{"formula": "SnSi7C2", "sg": "#8", "case": "neutral point defect Li(i), 30-atom simulation cell, with respect to the elemental phases", "xc": "rev-vdW-DF2", "remark": "doubtful: it includes the strain energy of another functional's geometry", "ΔEf [eV]": 0.5}
{"formula": "TiNbMo6", "sg": "Amm2", "case": "neutral Ti-on-Mo antisite (site 4 of 4), 32-atom cell, from the pure elements", "xc": "r2SCAN+SOC", "remark": "doubtful: it includes the strain energy of another functional's geometry", "ΔEf [eV]": 0.0}
{"formula": "CoFe6Ge", "sg": "#123", "case": "neutral point defect Fe(Ge), 32-atom simulation cell, with respect to the elemental phases", "xc": "DFT-r2SCAN", "ΔEf [eV]": -0.3}
{"formula": "VCu2AgSe4", "sg": "#111", "case": "neutral point defect Va(Ag), 32-atom simulation cell, with respect to the elemental phases", "xc": "optB88-vdW", "remark": "doubtful: it includes the strain energy of another functional's geometry", "ΔEf [eV]": 0.3}
{"formula": "In2PdRh3Y2", "sg": "#156", "case": "neutral point defect Pd(Rh) (next to 3 In, 1 Pd, 3 Rh and 4 Y), 32-atom simulation cell, with respect to the elemental phases", "xc": "DFT-r2SCAN", "ΔEf [eV]": -0.5}
{"formula": "Al3GaN4", "sg": "#9", "case": "neutral point defect Ga(Al) (site 3 of 3), 32-atom simulation cell, with respect to the elemental phases", "xc": "DFT (LDA)", "remark": "doubtful: it includes the strain energy of another functional's geometry", "ΔEf [eV]": 1.8}
{"formula": "Ag2Pd7Ca3", "sg": "#12", "case": "neutral point defect Vac(Pd) (7-fold site), 36-atom simulation cell, with respect to the elemental phases", "xc": "rev-vdW-DF2", "remark": "doubtful: it includes the strain energy of another functional's geometry", "ΔEf [eV]": 1.4}
{"formula": "Cu8YMg3", "sg": "#8", "case": "neutral point defect Mg(Cu) (site 4 of 4), 36-atom simulation cell, with respect to the elemental phases", "xc": "PET-OMAD-S (machine-learned potential)", "ΔEf [eV]": 0.5}